Computed values

Formula	Symmetry	System	Theory	Result
Ni₅Ru₄	I4/mmm	-	r²SCAN	calculated energy gap 0.00 eV
Ni3In	P63/mmc	at 16 GPa	PBEsol+DMFT	maximum PM-phase persistent d-shell moment 0.150 μ_B; highest instantaneous on-site magnetic moment of the d electrons 0.989 μ_B; ratio of the quasiparticle effective mass to the band mass 1.710